{"compound": "aqueous cleavage of the Si-H bond of SiH3-H by F⁻ with NH4⁺", "system": "associative mechanism, 3 additional explicit waters, preformed etchant complex at 1 mol/L", "method": "PBE0-D3(BJ)/SMD//B3LYP-D4", "remark": "this method missed its lab check; the change with temperature is unreliable", "log10 of the Eyring rate per bond in s⁻¹ (80 °C, 1 mol/L of preassociated etchant)": -0.1}